Computed values

## Nb18VGa11 (C2)
r²SCAN results
bulk modulus: 178 GPa